At the r2SCAN+rVV10 level, a single W adatom on Ta(110) with Ru in a quarter of its top layer (remark: this method missed its lab check on metal adatoms; the added element's arrangement is assumed) shows an adsorption energy referenced to the isolated gas-phase atom (negative if bound) of -6.505 eV.

At the DFT (PBEsol) level, one adsorbed W atom on a (111)-oriented Ir substrate compressed by 1.5% along both in-plane directions (remark: the same calculation in r2SCAN+rVV10 missed its lab check on metal adatoms) shows an adsorption energy referenced to the isolated gas-phase atom (negative if bound) of -7.165 eV.